DFT results

| Crystal | Symmetry | System | Theory | Remark | E$_{surf}$ [J m-2] |
|---|---|---|---|---|---|
| Rb2AgNbS4 | Fddd | (010) surface, 6.8 Å film | hybrid DFT (HSE06) | - | 0.2 |
| Ba2LaRh | P4/nmm | (100) surface, 8.2 Å film | PET-OMat-S (machine-learned potential) | - | 0.4 |
| Y2CoAg | P4/mmm | (110) surface, 4.7 Å film | hybrid DFT (HSE06) | doubtful: it includes the strain energy of another functional's geometry | 1.2 |
| Zn$_{3}$Pd$_{2}$Ti(110) slab | P4mm | 4.5 Å thick film | DFT (PBEsol) | - | 1.3 |
| BeNaP(11-20) slab | P-6m2 | 14.6 Å thick film | DFT (PBEsol) | - | 1.0 |
| AlGaCo$_{2}$(110) slab | Fm-3m | 4.0 Å thick film | hybrid DFT (HSE06) | doubtful: it includes the strain energy of another functional's geometry | 1.2 |
| HgCs$_{2}$F$_{4}$(001) slab | I4/mmm | 21.4 Å thick film | WC | doubtful: it includes the strain energy of another functional's geometry | 0.2 |
| Hf3PdNi2Al3 | P-62m | (10-10) surface, 18.0 Å film | DFT (r2SCAN) | - | 2.4 |
| Sc$_{3}$La$_{2}$(11-20) slab | R-3m | 6.8 Å thick film | PET-OMat-S (machine-learned potential) | - | 0.9 |
| LaGe(100) slab | Cmcm | 9.1 Å thick film | PET-OMat-S (machine-learned potential) | - | 1.0 |
| SnPd$_{2}$(10-10) slab | P-62m | 6.4 Å thick film | DFT (r2SCAN) | - | 1.3 |
| Cd$_{3}$S$_{2}$Se(10-10) slab | P6$_{3}$mc | 3.6 Å thick film | DFT (LDA) | doubtful: it includes the strain energy of another functional's geometry | 0.4 |